DFT results

When interstitial H in amorphous ZrO2 (mean over sites) is calculated with r²SCAN (remark: the same calculation in HSE06 failed its lab check; a learned potential made the glass), the E(0/1+) - E$_{VBM}$ is 3.68 eV, the E(1−/0) - E$_{VBM}$ is 2.38 eV and the E(1−/1+) - E$_{VBM}$ is 3.03 eV. When interstitial N (N$_{i}$) in AlN glass (averaged over sites) is calculated with r²SCAN (remark: the same calculation in HSE06 failed its lab check in oxides; a learned potential made the glass), the E(0/1+) - E$_{VBM}$ is 0.37 eV, the E(1−/0) - E$_{VBM}$ is 0.59 eV, the E(2−/1−) - E$_{VBM}$ is 2.11 eV, the E(3−/2−) - E$_{VBM}$ is 1.62 eV, the E(1−/1+) - E$_{VBM}$ is 0.48 eV and the E(3−/1−) - E$_{VBM}$ is 1.87 eV. When an Au atom occupying an Al site (AuAl) in Al$_2$O$_3$ glass (averaged over sites) is calculated with r²SCAN (remark: the same calculation in HSE06 failed its lab check; a learned potential made the glass), the E(0/1+) - E$_{VBM}$ is 0.06 eV, the E(1−/0) - E$_{VBM}$ is 1.64 eV, the E(2−/1−) - E$_{VBM}$ is 2.08 eV and the E(2−/0) - E$_{VBM}$ is 1.86 eV. We ran r²SCAN on a Re atom occupying an In site (ReIn) in InGaZnO$_4$ glass (averaged over sites) (remark: the same calculation in HSE06 failed its lab check; a learned potential made the glass; only 1 of 6 sites gave a value) and found that its E(1−/0) - E$_{VBM}$ is 2.02 eV and its E(1−/1+) - E$_{VBM}$ is 2.20 eV. We ran HSE on a S atom occupying an O site (SO) in HfO$_2$ glass (averaged over sites) (remark: this method failed its lab check; a learned potential made the glass) and found that its E(1+/2+) - E$_{VBM}$ is 3.00 eV, its E$_{CBM}$ - E(1+/2+) is 2.62 eV, its E(0/1+) - E$_{VBM}$ is 1.57 eV, its E$_{CBM}$ - E(0/1+) is 4.05 eV, its E(1−/0) - E$_{VBM}$ is 4.86 eV and its E$_{CBM}$ - E(1−/0) is 0.75 eV. When interstitial Ca in amorphous SiO2 (mean over sites) is calculated with HSE (remark: this method failed its lab check; a learned potential made the glass; HSE06 spreads holes too much in silica), the E(1+/2+) - E$_{VBM}$ is 5.39 eV, the E$_{CBM}$ - E(1+/2+) is 2.10 eV, the E(0/1+) - E$_{VBM}$ is 4.52 eV, the E$_{CBM}$ - E(0/1+) is 2.97 eV, the E(0/2+) - E$_{VBM}$ is 4.96 eV and the E$_{CBM}$ - E(0/2+) is 2.54 eV. We ran HSE on N on O's site in amorphous Sc2O3 (mean over sites) (remark: this method failed its lab check; a learned potential made the glass) and found that its E(0/1+) - E$_{VBM}$ is 2.26 eV, its E$_{CBM}$ - E(0/1+) is 3.22 eV, its E(1−/0) - E$_{VBM}$ is 1.92 eV, its E$_{CBM}$ - E(1−/0) is 3.56 eV, its E(1−/1+) - E$_{VBM}$ is 2.09 eV and its E$_{CBM}$ - E(1−/1+) is 3.39 eV. We ran HSE on a Pd atom occupying a Ta site (PdTa) in Ta$_2$O$_5$ glass (averaged over sites) (remark: this method failed its lab check; a learned potential made the glass) and found that its E(1−/0) - E$_{VBM}$ is 1.74 eV, its E$_{CBM}$ - E(1−/0) is 3.15 eV, its E(2−/1−) - E$_{VBM}$ is 2.07 eV, its E$_{CBM}$ - E(2−/1−) is 2.81 eV, its E(3−/2−) - E$_{VBM}$ is 2.43 eV and its E$_{CBM}$ - E(3−/2−) is 2.46 eV. We ran r²SCAN on the Li interstitial (Li$_{i}$) in LaAlO$_3$ glass (averaged over sites) (remark: the same calculation in HSE06 failed its lab check; a learned potential made the glass) and found that its E(0/1+) - E$_{VBM}$ is 3.83 eV. We ran HSE on Zr on Ge's site in amorphous GeO2 (mean over sites) (remark: this method failed its lab check; a learned potential made the glass; the carrier often lies away from the defect) and found that its E(1−/0) - E$_{VBM}$ is 5.42 eV and its E$_{CBM}$ - E(1−/0) is -0.24 eV. We ran HSE on an Y atom occupying a Hf site (YHf) in HfSiO$_4$ glass (averaged over sites) (remark: this method failed its lab check; a learned potential made the glass; the carrier often lies away from the defect) and found that its E(1−/0) - E$_{VBM}$ is 1.24 eV and its E$_{CBM}$ - E(1−/0) is 4.70 eV. We ran r²SCAN on the K interstitial (K$_{i}$) in La$_2$O$_3$ glass (averaged over sites) (remark: the same calculation in HSE06 failed its lab check; a learned potential made the glass) and found that its E(0/1+) - E$_{VBM}$ is 3.28 eV.